{"formula": "a single W adatom on Ta(110) with Ge in a quarter of its top layer", "xc": "r2SCAN+rVV10", "remark": "probably depends on the cell's size; the clean slab's structure differs between functionals; the added element's arrangement is assumed", "nearest-neighbor Ta distance at the saddle point of the minimum-barrier hop [Å]": 2.36, "height h at the TS of the most favorable hop, above the top atom of the clean surface [Å]": 1.79, "QTAIM (Bader) charge at the saddle point of the lowest-barrier hop [e]": -0.49, "magnitude of the adatom's Hirshfeld spin moment at the transition state of the lowest-barrier hop [μB]": 0.50}
{"formula": "NH-terminated TiN(111) with NH at every N site of the next layer", "case": "reaction N-H* + MgCp2 → N-Mg(C5H5)* + CpH (first ligand exchange), A = 0.93 nm² per surface cell", "xc": "RPBE//r2SCAN+rVV10", "remark": "r2SCAN+rVV10 missed its lab check on barriers", "E_act, greatest rise from an energy minimum to a first-order saddle point [eV]": 1.28, "ΔE‡ measured from the infinitely separated reactants [eV]": 1.59, "reverse barrier (largest rise from a minimum to a saddle) [eV]": 1.24, "effective energy barrier including the desorption step (largest climb from any state to any later state) [eV]": 1.59}
{"formula": "Hf(cyclo[C(CH2)CHCHCHCH])(MeCp) adsorbed on Hf/N-terminated HfN(100)", "xc": "RPBE//rev-vdW-DF2", "remark": "the same calculation in rev-vdW-DF2 missed its lab check; an adsorbate's ring lies on the surface, and has nearly left its metal", "formation energy E_f with respect to solid hafnium and gaseous CH4 and H2 [eV]": 13.26}
{"formula": "Ta4N3", "sg": "I4/mmm", "case": "Sb on the Ta site (Sb(Ta)), rocksalt superstructure with ordered vacancies, minimum over the inequivalent sites", "xc": "DFT-r2SCAN", "partial charge on antimony from Bader analysis [e]": -0.26, "Sb magnetic moment [μB]": 0, "relaxation volume ΔV_rel [Å3]": 10.6, "d_min(Sb-Ta) [Å]": 2.62, "d_min(Sb-N) [Å]": 2.64}
{"formula": "monoclinic As2Se3", "case": "Be on the As site (Be(As)), Wyckoff position 4e, coordinated by 3 Se at 2.42 Å on average", "xc": "r2SCAN+rVV10", "Bader charge of the Be atom in charge state +1 [e]": 1.63, "Bader charge of the Be atom in charge state 0 [e]": 1.63, "Bader charge of the Be atom in charge state -1 [e]": 1.64}
{"formula": "gaseous SiF2(NEtMe)", "case": "name: (ethylmethylamido)difluorosilicon", "xc": "G0W0@ωB97X-D3(BJ)//ωB97X-D3(BJ)", "remark": "not checked against measurements", "vertical ionization energy from occupied level 1 (counted from the HOMO, degenerate levels as one) [eV]": 8.5, "vertical ionization energy from occupied level 2 (counted from the HOMO, degenerate levels as one) [eV]": 9.5, "vertical ionization energy from occupied level 3 (counted from the HOMO, degenerate levels as one) [eV]": 10.3, "vertical ionization energy from occupied level 4 (counted from the HOMO, degenerate levels as one) [eV]": 12.7, "vertical ionization energy from occupied level 5 (counted from the HOMO, degenerate levels as one) [eV]": 13.2, "vertical ionization energy from occupied level 6 (counted from the HOMO, degenerate levels as one) [eV]": 13.6}
{"formula": "sinoite (Si2N2O)", "case": "O-N pair (O(N)–N(O)), charge +1, spin 1/2, about C1 symmetry, nucleus: N with 3 Si at 1.69 to 1.74 Å, 2.78 Å from the atom with the most spin", "xc": "r2SCAN on HSE06 geometries", "quadrupolar coupling constant CQ for nitrogen-14 [MHz]": -1.90, "spin-up minus spin-down electron count in the atom's Voronoi cell [electrons]": 0.038}
{"formula": "gaseous In(iPr)3", "case": "name: triisopropylindium", "xc": "binary-encounter-Bethe (BEB) theory on G0W0 levels//ωB97X-D3(BJ)", "remark": "not checked against measurements", "ionization rate constant Kiz for Maxwellian electrons at Te = 2 eV [m³/s]": 1.1e-15, "ionization rate constant Kiz for Maxwellian electrons at Te = 3 eV [m³/s]": 7.8e-15, "ionization rate constant Kiz for Maxwellian electrons at Te = 5 eV [m³/s]": 4.7e-14, "ionization rate constant Kiz for Maxwellian electrons at Te = 10 eV [m³/s]": 2.3e-13}
{"formula": "α-cristobalite SiO2(101) surface with 4.9 single silanol groups per nm²", "case": "band of the bend of OH bonded to Hf and In (one mode per cell) at the reacting site after the step Hf-O-H* + InMe3 → Hf-O-InMe2* + CH4 (earlier: HfCl4 binds at O-H and loses Cl as HCl, then H2O replaces the grafted group's Cl with OH, releasing HCl (three times)), in-plane cell area of 1.6 nm²", "xc": "rev-vdW-DF2", "remark": "such values missed their lab check in r2SCAN+rVV10; the product may have lower forms", "harmonic wavenumber [1/cm]": 627}
{"formula": "adsorbate-free Mo(110)", "case": "band of the antisymmetric C-H stretch of CH3 bonded to Al (2 modes per cell) at the reacting site after the step AlMe2(OiPr) → AlMe(OiPr)* + Me*, in-plane cell area of 1.1 nm²", "xc": "rev-vdW-DF2", "remark": "the product may have lower forms", "⟨d⟩ of the stretching bonds [Å]": 1.103}
{"formula": "reaction Hf(N(CH3)2)4* → Hf(N(CH3)2)3* + N(CH3)2* on Si-terminated HfSi(210) (axes b < c < a)", "xc": "r2SCAN+rVV10//rev-vdW-DF2", "remark": "this method puts whole depositions too far uphill", "reaction energy with each species adsorbed separately [eV]": -0.40}
{"formula": "Si dangling bond back-bonded to two Si and one O near the SiO2/Si(001) interface", "case": "1.2 Å into the Si from interface 1, total charge 0, reaction: Si• + NH3 → Si-NH2 + H", "xc": "DFT-r2SCAN", "remark": "one path at one site in one model; the bonds that change differ from those named; the released atom ends up bonded, not free; only one step of a longer route, starting from an intermediate; not checked against measurements", "energy of the transition state with respect to the neutral dangling bond plus free NH3 [eV]": 0.06}